{"compound": "OH⁻ attack on SiH(SiH3)2-H (a cluster representing silicon) with Si–H cleavage in water", "system": "4 extra explicit H2O, [etchant] = 1 M, associative pathway", "method": "r2SCAN-D4/SMD//B3LYP-D4", "remark": "this method missed its lab check", "largest free energy barrier at 25 °C measured from the reactants or any preceding minimum [kJ mol⁻¹]": 65.0, "log10 of the pseudo-first-order Eyring rate constant per bond in s⁻¹ at 25 °C and 1 mol/L etchant": 1.4}
{"compound": "aqueous cleavage of the P-O bond of PO(OH)2-OSi(OH)3 (a cluster model of phosphosilicate glass) by HF with H3O⁺", "system": "3 more waters included explicitly, 1 mol dm⁻³ etchant with its components already associated, proceeds associatively, not by the lowest path found", "method": "r2SCAN-D4/SMD//B3LYP-D4", "remark": "this method missed its lab check", "largest free energy barrier at 25 °C measured from the reactants or any preceding minimum [kJ mol⁻¹]": 90.1}
{"compound": "aqueous cleavage of the Si-Si bond of Si(OH)-Si at a corner of a ten-atom cage cut from silicon and capped with H, as on a (111) face (a cluster model of silicon) by F⁻", "system": "3 extra explicit H2O, [etchant] = 1 M, associative pathway", "method": "ωB97M-V/C-PCM//B3LYP-D4", "remark": "this method missed its lab check", "largest free energy barrier at 25 °C measured from the reactants or any preceding minimum [kJ mol⁻¹]": 57.5, "log10 of the pseudo-first-order Eyring rate constant per bond in s⁻¹ at 25 °C and 1 mol/L etchant": 2.7}
{"compound": "splitting of the silicon model compound SiHF2-SiH3 at the Si-Si bond by HF in water", "system": "3 extra explicit H2O, [etchant] = 1 M, associative pathway", "method": "PBE0-D3(BJ)/SMD//B3LYP-D4", "remark": "this method missed its lab check", "largest free energy barrier at 25 °C measured from the reactants or any preceding minimum [kJ mol⁻¹]": 78.2, "log10 of the pseudo-first-order Eyring rate constant per bond in s⁻¹ at 25 °C and 1 mol/L etchant": -0.9}
{"compound": "the aqueous cleavage of the Si-N bond of Si(NHSiH3)3-NH2 (a cluster model of silicon nitride) by HF2⁻", "system": "3 further explicit waters, etchant at 1 mol/L, associative path", "method": "LC-ωPBE-D3(BJ)/SMD//B3LYP-D4", "remark": "this method missed its lab check; ωB97M-V's Si-N barriers are far below those from measured etch rates", "largest free energy barrier at 25 °C measured from the reactants or any preceding minimum [kJ mol⁻¹]": 40.5, "log10 of the pseudo-first-order Eyring rate constant per bond in s⁻¹ at 25 °C and 1 mol/L etchant": 5.7}
{"compound": "aqueous Si–O scission in a Si(OH)2F-OSi(OH)3 cluster used to model SiO2 (H2O as the attacking species, H2PO4⁻ as the assisting anion)", "system": "3 extra explicit H2O, [etchant] = 1 M, associative alternative to the lowest pathway found", "method": "ωB97M-V/C-PCM//B3LYP-D4", "remark": "this method missed its lab check", "largest free energy barrier at 25 °C measured from the reactants or any preceding minimum [kJ mol⁻¹]": 73.1}
{"compound": "reaction of HCl(aq) with the low-k SiOCH model cluster Si(CH3)(OH)2-OSiH3 that cleaves the Si–O bond", "system": "3 extra waters included explicitly, relative to the preassociated etchant at 1 M, direct path without adduct, other than the lowest found", "method": "LC-ωPBE-D3(BJ)/SMD//B3LYP-D4", "remark": "this method missed its lab check", "largest free energy barrier at 25 °C measured from the reactants or any preceding minimum [kJ mol⁻¹]": 92.4}
{"compound": "Si-O bond cleavage in Si(OH)3-OH by HF2⁻ in aqueous solution", "system": "3 extra explicit H2O, [etchant] = 1 M, associative pathway", "method": "PBE0-D3(BJ)/SMD//B3LYP-D4", "remark": "this method missed its lab check", "largest free energy barrier at 25 °C measured from the reactants or any preceding minimum [kJ mol⁻¹]": 52.2, "log10 of the pseudo-first-order Eyring rate constant per bond in s⁻¹ at 25 °C and 1 mol/L etchant": 3.6}
{"compound": "the aqueous cleavage of the Si-O bond of Si(OSiH3)2F-OSiH3 (a cluster model of SiO2) by F⁻ with NH4⁺", "system": "3 further explicit waters, etchant at 1 mol/L, its parts already together, an alternative to the lowest path found, associative path", "method": "ωB97M-V/SMD//B3LYP-D4", "remark": "this method missed its lab check", "largest free energy barrier at 25 °C measured from the reactants or any preceding minimum [kJ mol⁻¹]": 72.1}
{"compound": "Si–N bond rupture upon HF attack on the silicon nitride model compound Si(NH2)3-NH2 in aqueous media", "system": "3 extra explicit H2O, [etchant] = 1 M, associative pathway", "method": "ωB97M-V/C-PCM//B3LYP-D4", "remark": "this method missed its lab check; ωB97M-V's Si-N barriers are far below those from measured etch rates", "largest free energy barrier at 25 °C measured from the reactants or any preceding minimum [kJ mol⁻¹]": 18.0, "log10 of the pseudo-first-order Eyring rate constant per bond in s⁻¹ at 25 °C and 1 mol/L etchant": 9.6}
{"compound": "HF/AcOH-induced Ge–Si scission in GeH2(SiH3)-SiH3 (a cluster mimicking SiGe) in aqueous medium", "system": "direct reaction with 1 M pre-associated etchant without forming an adduct, 3 extra explicit solvent waters", "method": "LC-ωPBE-D3(BJ)/SMD//B3LYP-D4", "remark": "this method missed its lab check; ωB97M-V's barriers for Ge and SiGe are far above those from measured etch rates", "largest free energy barrier at 25 °C measured from the reactants or any preceding minimum [kJ mol⁻¹]": 173.4, "log10 of the pseudo-first-order Eyring rate constant per bond in s⁻¹ at 25 °C and 1 mol/L preassociated etchant": -17.6}
{"compound": "Si–N bond cleavage in the silicon oxynitride cluster model Si(OSiH3)3-NHSiH3 by F⁻ in aqueous solution", "system": "3 extra explicit H2O, [etchant] = 1 M, associative pathway", "method": "PBE0-D3(BJ)/SMD//B3LYP-D4", "remark": "this method missed its lab check; ωB97M-V's Si-N barriers are far below those from measured etch rates", "largest free energy barrier at 25 °C measured from the reactants or any preceding minimum [kJ mol⁻¹]": 79.4, "log10 of the pseudo-first-order Eyring rate constant per bond in s⁻¹ at 25 °C and 1 mol/L etchant": -1.1}
{"compound": "H2PO4⁻-induced splitting of Si(OH)2F-OSi(OH)3 (SiO2 model cluster) at its Si–O bond under aqueous conditions", "system": "3 extra explicit H2O, [etchant] = 1 M, associative pathway", "method": "r2SCAN-D4/SMD//B3LYP-D4", "remark": "this method missed its lab check", "largest free energy barrier at 25 °C measured from the reactants or any preceding minimum [kJ mol⁻¹]": 54.2, "log10 of the pseudo-first-order Eyring rate constant per bond in s⁻¹ at 25 °C and 1 mol/L etchant": 3.3}
{"compound": "Si–N bond rupture upon H3PO4 attack on the silicon nitride model compound Si(NH2)2F-NHSiH3 in aqueous media", "system": "6 extra explicit H2O, [etchant] = 1 M, associative alternative to the lowest pathway found", "method": "r2SCAN-D4/SMD//B3LYP-D4", "remark": "this method missed its lab check; ωB97M-V's Si-N barriers are far below those from measured etch rates", "largest free energy barrier at 25 °C measured from the reactants or any preceding minimum [kJ mol⁻¹]": 29.7}
{"compound": "Si-Ge bond oxidation in an aqueous medium with H2O2 as the oxidizing agent (SiGe represented by a SiH2F-GeH3 cluster)", "system": "3 additional explicit water molecules, 1 M etchant, stepwise oxidation", "method": "ωB97M-V/SMD//B3LYP-D4", "remark": "this method missed its lab check; ωB97M-V's barriers for Ge and SiGe are far above those from measured etch rates", "largest free energy barrier at 25 °C measured from the reactants or any preceding minimum [kJ mol⁻¹]": 85.7, "log10 of the pseudo-first-order Eyring rate constant per bond in s⁻¹ at 25 °C and 1 mol/L etchant": -2.2, "log10 of the dilute-limit bimolecular TST rate constant per bond in M⁻¹ s⁻¹ at 25 °C": -2.2}
{"compound": "oxidation of the Si–Ge bond in the SiGe cluster model SiH(GeH3)(OH)-GeH3 by HO2⁻ in water", "system": "3 additional explicit water molecules, 1 M etchant, stepwise oxidation", "method": "ωB97M-V/C-PCM//B3LYP-D4", "remark": "this method missed its lab check; ωB97M-V's barriers for Ge and SiGe are far above those from measured etch rates", "largest free energy barrier at 25 °C measured from the reactants or any preceding minimum [kJ mol⁻¹]": 35.8, "log10 of the pseudo-first-order Eyring rate constant per bond in s⁻¹ at 25 °C and 1 mol/L etchant": 6.5}